First-principles data

LaSr3Pd (space group I4mm) by HSE03 -> shear modulus (VRH average) 10.63 GPa, Young's modulus E in the Hill approximation 26.47 GPa, elastic tensor component C11 34.80 GPa, elastic tensor component C12 11.96 GPa, elastic tensor component C13 9.85 GPa, elastic tensor component C33 25.14 GPa